- MgCdSSe in P3m1, -2.4% biaxial strain in the (10-10) plane: vdW-DF-cx volume per atom 25.6 Å3/atom
- W2V2S5Te3 in Cm, +2.4% biaxial strain in the (100) plane: r²SCAN+D3(BJ) volume per atom 20.9 Å3/atom